First-principles data

Zn4HfSnO8 [F-43m]
functional: PBE
remark: doubtful: it includes the strain energy of another functional's geometry
mixing energy relative to Zn2SnO4 and Zn2HfO4 in the Fd-3m structure: -1.719 meV atom⁻¹